| crystal | system | method | remark | result |
|---|---|---|---|---|
| tetragonal (P42/nmc) HfO2 with Gd on 12.5% of the cation sites and Ta on 12.5% of the cation sites | stress-free, one quasi-random Hf24Gd4Ta4O64 cell | r2SCAN+rVV10 | the tetragonal cell is distorted, and is tetragonal only on average | mass density 10.260 g/cm^3; effective polar phonon frequency ω_eff 214 cm-1 |
| Hf[N(CH3)2]4 on pristine W(110) | non-dissociative adsorption, θ = 0.88 nm⁻² | vdW-DF2 | at best metastable, as a reacted form is lower in r2SCAN+rVV10 | length of the shortest adsorbate-to-surface N-W bond 2.43 Å |
| SiOₓ glass (x = 1.5, simulated as Si44O66) | reaction Si-Si + HF → Si-F + H-Si of one molecule with one Si-Si bond, at one 2.34 Å bond picked as typical, with the attacked Si bonded to 2 O and 2 Si, and the leaving Si to 4 Si at angles of 96°, 97° and 104° to the bond | PBE0-D3(BJ) on r2SCAN+rVV10 geometries | barely checked against measurements; the glass is a bond-switching model; other bonds change too; probably about 0.2 eV too low, to judge by coupled cluster on molecules | energy of the activated complex relative to the free gas and the bare glass 1.53 eV; activation energy Ea from the lowest-energy pre-reaction state at the bond 1.52 eV |
| an isolated pair of neutral Br and I atoms | lowest electronic state found, classical scattering by the repulsive part of the potential, I striking Br at rest, by laboratory energy | scalar-relativistic r2SCAN | not checked against measurements | nuclear stopping cross section at 259 eV 656 eV Å²; nuclear stopping cross section at 776 eV 1220 eV Å²; nuclear stopping cross section at 2588 eV 2220 eV Å²; nuclear stopping cross section at 7765 eV 3470 eV Å² |